First-principles data

Compound & Space group & System & Method & Remark & Result & measured \\
\hline
ZrAuZn$_4$ & P6/mmm & -0.8% biaxial strain in the (11-20) plane & DFT-PBEsol & without LO-TO splitting & ω$_{max}$(Γ) 233 cm-1 & - \\
manganese monoselenide (MnSe) & Pmc2$_1$ & on the lattice of MnS & PBEsol+U & - & largest atomic spin magnetic moment 4.296 Bohr magnetons & - \\
Cd$_2$Si$_2$P$_3$Sb & C2 & on the lattice of Cd2Si2P3As & HISS & - & calculated band gap E$_g$ 1.57 eV & - \\
dititanium carbide (Ti$_2$C) & Pnnm & on the lattice of Sc2C & DFT (r2SCAN) & - & electronic density of states near the Fermi level (within about 0.2 eV) 0.858 states/eV per atom; direction-averaged Drude plasma frequency 3.287 eV; direction-averaged ρλ 13.13 10⁻¹⁶ Ω m² & - \\
Cd$_2$HgZnS$_4$ & Pmm2 & - & Stillinger-Weber (force field) & - & mean atomic volume 23.5 Å³ per atom & - \\
SiGe5P6 & Cm & - & rVV10 & - & electronic density of states near the Fermi level (within about 0.4 eV) 0.079 states/eV per atom; Hill-averaged shear modulus G$_H$ 27.30 GPa; isotropic Young's modulus in the Voigt–Reuss–Hill (VRH) scheme 66.83 GPa; maximum phonon frequency at Γ (simulation cell) 442.9 cm-1; enthalpy of mixing ΔH$_{mix}$ from the R-3m end members SiP and GeP 3.332 meV per atom; Poisson's ratio (Hill) 0.224 & - \\
MnIr$_2$ & Cmmm & +3.6% uniaxial strain along [010], other dimensions held & LDA (VWN) & - & calculated band gap E$_g$ 0.00 eV & - \\
GaAlSeS & P3m1 & - & HSE06+D3(BJ) & - & calculated band gap E$_g$ 2.10 eV & - \\
Zr$_2$RuZn & P4/mmm & - & DFT (r2SCAN) & without LO-TO splitting & ω$_{max}$(Γ) 231 cm-1 & - \\
ScAl$_2$BN$_4$ & Pm & - & hybrid DFT (HSE06) & - & calculated band gap E$_g$ 4.39 eV & - \\
YNbO4 & I41/amd & - & DFT (r2SCAN) & - & electron effective mass m* 1.03 m0 & - \\
LuBiO4 & C2/c & - & DFT (r2SCAN) & - & mean atomic volume 12.7 Å³ per atom & - \\
carborundum (SiC) & P3m1 & -1.5% biaxial strain in the (11-20) plane & hybrid DFT (HSE06) & - & calculated smallest direct gap 3.817 eV; strain energy 8.651 meV per atom; mean biaxial stress (tension positive) -9.158 GPa & unstrained SiC (3C, F-43m): smallest direct gap = 5.8 eV (X5v-X1c critical point transition, assigned with band calculation, reflectivity) \\
Ti$_3$Pd$_5$ & P4/mmm & -1.5% biaxial strain in the (001) plane & MEAM (force field) & - & lowest optical phonon frequency at Γ (imaginary shown as negative) 80.74 cm-1 & - \\
Zr$_3$Ti$_6$CN$_2$ & C2/m & - & LAK & doubtful: it includes the strain energy of another functional's geometry & enthalpy of mixing ΔH$_{mix}$ from the Cmmm end members ZrTi$_2$N and ZrTi$_2$C -2.663 meV per atom & - \\
distrontium stannate (Sr$_2$SnO$_4$) & Cmce & -2% biaxial strain in the (100) plane & DFT (r2SCAN) & - & strain energy 9.627 meV per atom; mean biaxial stress (tension positive) -5.357 GPa & - \\
CaMn$_2$NP & Cmcm & - & DFT (r2SCAN) & - & net magnetization 1.07 μ_B/atom & - \\
orthorhombic barium silicide & - & -3% uniaxial strain along [010] & DFT (r2SCAN) & doubtful & average high-frequency dielectric constant 10.37; n$_∞$ (orientational average) 3.220 & - \\
CoRhAg$_2$Te$_8$ & C2/m & - & DFT (r2SCAN) & - & formation energy per atom -0.16 eV atom⁻¹ & - \\
chalcopyrite BeGeN$_2$ & - & - & TM & - & mean atomic volume 9.2 Å³ per atom & - \\
chalcopyrite CdSnP2 & I-42d & - & MACE-MPA-0 (machine-learned potential) & - & lowest optical phonon frequency at Γ (imaginary shown as negative) 52.42 cm-1 & - \\
MgAuSb & F-43m & - & optB88-vdW & - & electronic density of states near the Fermi level (within about 0.2 eV) 0.163 states/eV per atom; average v$_F$ 6.980 10⁵ m/s; direction-averaged Drude plasma frequency 2.897 eV; direction-averaged ρλ 42.12 10⁻¹⁶ Ω m² & - \\
weberite-type La$_3$TaO$_7$ & Cmcm & -1% uniaxial strain along [010] & PET-MAD-S 1.6+D3(BJ) (machine-learned potential) & - & strain energy 0.597 meV per atom; longitudinal stress in uniaxial tension (+) or compression (−) -1.294 GPa & - \\
GeSi$_4$C & Imm2 & - & hybrid DFT (HSE06) & without LO-TO splitting & ω$_{max}$(Γ) 610 cm-1 & - \\